{"compound": "orthorhombic Ge2WO7", "space_group": "No. 71", "method": "r²SCAN+rVV10", "energy of formation [eV/atom]": -1.8}
{"compound": "La2FeVO6", "space_group": "P21/c", "system": "element: V", "method": "PBEsol+U+V (U and V by linear response)", "largest moment of an atom by PBEsol+U+V [μB]": 3.94}
{"compound": "tetragonal Ni5B3", "space_group": "No. 130", "method": "r²SCAN", "energy of formation [eV/atom]": -0.2}
{"compound": "monoclinic Cs2Ag2HgZnAs2", "space_group": "No. 12", "method": "r²SCAN+rVV10", "calculated band gap [eV]": 1.6}